Computed values

harmonic transition-state theory on rev-vdW-DF2 run on Ni(NO)* ⟶ Ni* + NO* dissociation on the Al-terminated (10-11) facet of Ni2Al3 (remark: this method missed its lab check on barriers; a ligand is bound by another atom than usual) finished: log10 k_fwd (s⁻¹) at 200 °C = 10.3, log10 k_fwd (s⁻¹) at 300 °C = 10.7, log10 k_fwd (s⁻¹) at 400 °C = 11.0
harmonic transition-state theory on rev-vdW-DF2 run on the reaction TaCp(NH)* + H* → Ta(NH)* + CpH* on N-terminated ε-TaN(10-11) (remark: this method missed its lab check on barriers; the saddle has no imaginary mode on a rigid slab; the surface itself rearranges; the saddle is only one stage's, and another may be higher; DFT didn't follow the whole path; the saddle is mainly another motion than the bond's breaking) finished: log10 k_fwd (s⁻¹ per site, unit coverages) at 200 °C = -28.3, log10 k_fwd (s⁻¹ per site, unit coverages) at 300 °C = -21.1, log10 k_fwd (s⁻¹ per site, unit coverages) at 400 °C = -16.1, log10 of the backward rate constant in site⁻¹ s⁻¹ at 300 °C and unit coverages = -6.9
harmonic transition-state theory on RPBE//rev-vdW-DF2 run on reaction Mo(cyclo[CCHCHCHCHCH])(C6H6)* → Mo(C6H6)* + cyclo[CCHCHCHCHCH]* on Mo/N-terminated β-Mo2N(001) (remark: an adsorbate's ring lies on the surface, and has nearly left its metal; a much lower path may exist) finished: log10 k_fwd (s⁻¹) at 200 °C = -9.0, log10 k_fwd (s⁻¹) at 300 °C = -5.2, log10 k_fwd (s⁻¹) at 400 °C = -2.5
harmonic transition-state theory on rev-vdW-DF2 run on reaction Mo(Cp)* → Mo(cyclo[CCHCHCHCH])* + H* on Mo/Si-terminated tetragonal MoSi2(110) (remark: this method missed its lab check on barriers) finished: log10 k_fwd (s⁻¹) at 200 °C = 5.2, log10 k_fwd (s⁻¹) at 300 °C = 6.4, log10 k_fwd (s⁻¹) at 400 °C = 7.2, log10 of the backward rate constant in site⁻¹ s⁻¹ at 300 °C and unit coverages = 8.6
harmonic transition-state theory on RPBE//rev-vdW-DF2 run on reaction Zr(CH3CH(CH2)CH3)Cp2Cl* + H* → ZrCp2Cl* + CH3CH(CH3)CH3* on Al-terminated D023-ZrAl3(110) (remark: the saddle is only one stage's, and another may be higher; DFT didn't follow the whole path) finished: log10 k_fwd (s⁻¹ per site, unit coverages) at 200 °C = -1.7, log10 k_fwd (s⁻¹ per site, unit coverages) at 300 °C = 0.9, log10 k_fwd (s⁻¹ per site, unit coverages) at 400 °C = 2.7, log10 of the backward rate constant in site⁻¹ s⁻¹ at 300 °C and unit coverages = -8.4
harmonic transition-state theory on optB88-vdW//rev-vdW-DF2 run on reaction Rh(acac)(cod)* → Rh(CH3C(O)CHC(CH2)O)(cod)* + H* on Rh(211) precovered with 7.9 NH per nm², 1.78 nm² cell, acac: acetylacetonate, cod: 1,5-cyclooctadiene (remark: the same calculation in rev-vdW-DF2 missed its lab check on clean surfaces' barriers; may be too fast, as any rise to the separated fragments isn't counted) finished: log10 k_fwd (s⁻¹) at 200 °C = 0.3, log10 k_fwd (s⁻¹) at 300 °C = 2.4, log10 k_fwd (s⁻¹) at 400 °C = 3.8
harmonic transition-state theory on RPBE//rev-vdW-DF2 run on reaction Ir(MeCp)(cod)* + O* → Ir(cod)* + cyclo[C(CH3)(O)CHCHCHCH]* on Ir(211), cod: 1,5-cyclooctadiene (remark: an adsorbate's ring lies on the surface, and has nearly left its metal; the saddle is only one stage's, and another may be higher; a much lower path may exist; DFT didn't follow the whole path) finished: log10 k_fwd (s⁻¹ per site, unit coverages) at 200 °C = -17.5, log10 k_fwd (s⁻¹ per site, unit coverages) at 300 °C = -12.2, log10 k_fwd (s⁻¹ per site, unit coverages) at 400 °C = -8.5
harmonic transition-state theory on r²SCAN+rVV10//rev-vdW-DF2 run on elementary step SiH3N(CH3)2* → SiH2N(CH3)2* + H* on the Si termination of tetragonal WSi2(112) at 8.0 nm⁻² Cl precoverage, 1.24 nm² surface supercell (remark: the same calculation in rev-vdW-DF2 missed its lab check on clean surfaces' barriers; the surface itself rearranges; the layer has a lower arrangement that the search missed; may include a further rebuilding of the surface; may be too fast, as any rise to the separated fragments isn't counted) finished: log10 k_fwd (s⁻¹) at 200 °C = -5.1, log10 k_fwd (s⁻¹) at 300 °C = -2.3, log10 k_fwd (s⁻¹) at 400 °C = -0.2
harmonic transition-state theory on optB88-vdW//rev-vdW-DF2 run on elementary step CH3CH(CH3)OH* → CH3CH(CH2)OH* + H* on PF3-covered Mo(110) with 3.6 preadsorbed PF3 per nm², 1.12 nm² surface supercell (remark: the same calculation in rev-vdW-DF2 missed its lab check on clean surfaces' barriers; may be too fast, as any rise to the separated fragments isn't counted) finished: log10 k_fwd (s⁻¹) at 200 °C = 6.1, log10 k_fwd (s⁻¹) at 300 °C = 7.2, log10 k_fwd (s⁻¹) at 400 °C = 8.0
harmonic transition-state theory on RPBE//rev-vdW-DF2 run on reaction CH4* → CH3* + H* on Si-terminated CoSi2(111) precovered with 5.4 CH3 per nm², 1.12 nm² surface supercell (remark: the surface itself rearranges) finished: log10 k_fwd (s⁻¹) at 200 °C = -6.4, log10 k_fwd (s⁻¹) at 300 °C = -3.5, log10 k_fwd (s⁻¹) at 400 °C = -1.5, log₁₀ of the reaction probability per gas-surface collision at 300 °C, without blocking by the layer = -17.2
harmonic transition-state theory on RPBE//rev-vdW-DF2 run on decomposition of surface-bound CH2NC to surface-bound CH2 and CN on silicon-terminated Mo5Si3(110) finished: log10 k_fwd (s⁻¹) at 200 °C = -2.2, log10 k_fwd (s⁻¹) at 300 °C = 0.3, log10 k_fwd (s⁻¹) at 400 °C = 2.1, log10 of the backward rate constant in site⁻¹ s⁻¹ at 300 °C and unit coverages = -2.4
harmonic transition-state theory on r²SCAN+rVV10//rev-vdW-DF2 run on reaction Ru(hfac)2(CO)2* → Ru(hfac)2(CO)* + CO* on Ru(0001) precovered with 15.7 Zn per nm², 1.59 nm² cell, hfac: hexafluoroacetylacetonate (remark: the same calculation in rev-vdW-DF2 missed its lab check on clean surfaces' barriers; may be too fast, as any rise to the separated fragments isn't counted) finished: log10 k_fwd (s⁻¹) at 200 °C = -4.0, log10 k_fwd (s⁻¹) at 300 °C = -1.1, log10 k_fwd (s⁻¹) at 400 °C = 1.0, base-10 logarithm of the reactive sticking coefficient at 300 °C = -14.4